First-principles data

At the r2SCAN-L level, Ta3GaN in Cmcm shows a formation energy of -0.66 eV/atom.